Computed values

RbInGeCl6 (Pc) / r2SCAN meta-GGA / E_form: -1.38 eV/atom
AgBiHg4S3 (P-43m) / r2SCAN+rVV10 / E_form: 0.11 eV/atom
CoPtSi (Pnma) / r2SCAN meta-GGA / E_form: -0.47 eV/atom
Ca4AuSb3 (P212121) / r2SCAN meta-GGA / E_form: -1.07 eV/atom